First-principles data

Compound & Symmetry & Case & Functional & Result \\
\hline
In$_{3}$P$_{2}$As & C222 & - & GFN1-xTB (tight binding) & V/N 27.0 Å³ per atom \\
B19 WIr & Pmma & +0.75% biaxial strain in the (100) plane & HSE06 hybrid DFT & min. optical phonon freq. at Γ (imag. as negative) 74.33 1/cm \\